Crystal  Symmetry  System  Theory  Lowest zone-center optical phonon frequency (negative if imaginary) [1/cm]
In2NSb  P-4m2  -  r²SCAN  59.16
TiTaCu2  Pmmm  -  GGA-PBEsol  106.2
AlB3N3P  Pmm2  -  PET-OMat-S+D3(BJ) (machine-learned potential)  31.31
SnGe13  Cm  -  SevenNet-l3i5 (machine-learned potential)  52.33
SnSi2Ge3  I-4m2  -0.75% biaxial strain in the (001) plane  GGA-PBE  62.13
Ni2MnGa  Fm-3m  -  PET-OMat-S (machine-learned potential)  159.4
NbSe2  -  2D sheet  GGA-PBE  123.1
HfTaN2  P4/nmm  -  GGA-PBE  56.33